Computed values

Q: What does HSE06 on r²SCAN geometries give for an O atom (bonded to 2 Ga; 3.86 Å from the defect) at interstitial H (charge +1; as a hydroxyl; nearest metals Ga at 2.5 Å, Ga at 2.6 Å, In at 2.7 Å, Ga at 3.2 Å and Ga at 3.4 Å) in amorphous In-Ga-O with In:Ga = 1:5 (remark: such values missed their lab check; a learned potential made the glass; includes a lasting rearrangement of the glass)?
A: The quadrupole coupling C_Q of ¹⁷O is -7.73 MHz.